Calculated properties

At the BEEF-vdW level, the (10-10) surface of LaAu2ZnGa2 in P-3m1 (11.4 Å film) shows a density of states within about 0.2 eV of the Fermi level of 0.590 states/eV per atom. According to HSE06, the (311) surface of RhCo3 in Pm-3m (5.4 Å film) has a density of states within about 0.2 eV of the Fermi level of 0.232 states/eV per atom, a spin polarisation near the Fermi level of -13.24 % and a largest spin moment on one atom of 2.347 μB. At the r²SCAN level, the (001) surface of Ta2NbMo8 in C2/m (6.8 Å film) shows a density of states within about 0.2 eV of the Fermi level of 0.905 states/eV per atom. According to PBEsol, the CaCo2P2(100) surface in No. 129 (7.7 Å thick) has a density of states within about 0.2 eV of the Fermi level of 0.817 states/eV per atom. At the r²SCAN level, the LaAuInGa2(100) surface in No. 44 (8.7 Å thick) shows a density of states within about 0.2 eV of the Fermi level of 0.592 states/eV per atom. At the LDA level, the RhSn2(101) surface in No. 140 (8.5 Å thick) (remark: doubtful) shows a density of states within about 0.2 eV of the Fermi level of 0.563 states/eV per atom. According to rVV10, a 2D form of LaAuSTe in No. 166 (1-layer slab) has a density of states within about 0.2 eV of the Fermi level of 0.036 states/eV per atom. According to r²SCAN, the MgPt2Al(110) surface in No. 123 (10.2 Å thick) has a density of states within about 0.2 eV of the Fermi level of 0.368 states/eV per atom. According to r²SCAN, the (110) surface of TiCrIrZn in F-43m (4.3 Å film) (remark: doubtful) has a density of states within about 0.2 eV of the Fermi level of 0.684 states/eV per atom, a spin polarisation near the Fermi level of -29.13 % and a largest spin moment on one atom of 3.569 μB. At the r²SCAN+rVV10 level, the WMo2Ge6(010) surface in No. 69 (8.2 Å thick) shows a density of states within about 0.2 eV of the Fermi level of 0.562 states/eV per atom. According to r²SCAN+SOC, the TaNb2Si2(100) surface in No. 127 (13.4 Å thick) has a density of states within about 0.2 eV of the Fermi level of 0.508 states/eV per atom. At the rev-vdW-DF2 level, a slab cut parallel to the (001) plane of HfIn2 (film thickness ~13 Å) shows a density of states within about 0.2 eV of the Fermi level of 0.439 states/eV per atom. At the r²SCAN level, a slab cut parallel to the (010) plane of Ca2Pt2Cd (≈9 Å thick, Pt → Pd substitution at the outermost Pt sites) shows a density of states within about 0.2 eV of the Fermi level of 0.374 states/eV per atom. According to r²SCAN, the (11-20) surface of LaAuGe in P-6m2 (11.0 Å film) has a density of states within about 0.2 eV of the Fermi level of 0.544 states/eV per atom. At the SG4 level, the SrRuPF(100) surface in No. 129 (14.0 Å thick) shows a density of states within about 0.2 eV of the Fermi level of 0.294 states/eV per atom. According to r²SCAN+D3(BJ), the (100) surface of LaPtInGa2 in P4/nmm (6.6 Å film) has a density of states within about 0.2 eV of the Fermi level of 0.519 states/eV per atom.